HSE06 run on Mg2SiO4 (magnesium orthosilicate) (P-3m1), Te dopant on a Si site, 1 in 6 finished: calculated largest spacing between adjacent energy levels near the Fermi level = 4.377 eV, calculated gap between the highest occupied and lowest unoccupied levels = 4.377 eV [expt.: undoped Mg2SiO4 (forsterite, Pnma): optical gap 7.5 eV (single crystal, onset of absorption, possibly excitonic, band gap may be higher, optical transmission)]